Within DFT (PBEsol), a (311) slab of L12-ordered Au3Cu (slab thickness = 3.6 Å) (remark: doubtful) is found to have a near-Fermi-level density of states (DOS, window half-width ≈ 0.2 eV) of 0.282 states/eV per atom. Within r2SCAN meta-GGA, AlInGa6As2Sb6 [No. 8] is found to have a formation enthalpy of -0.24 eV per atom. A (10-10) slab of lanthanum zinc germanide (La2Zn6Ge3) [No. 189] (slab thickness = 13.2 Å) was studied in r2SCAN+SOC, where its near-Fermi-level density of states (DOS, window half-width ≈ 0.2 eV) equals 0.342 states/eV per atom. Within SevenNet-0 (machine-learned potential), V substituting for Mo (site 2 of 3) in WMo3S2Se6 [Pmm2] (1 in 6) (remark: doubtful: it includes the strain energy of another functional's geometry) is found to have an energy of substitution of 0.22 eV.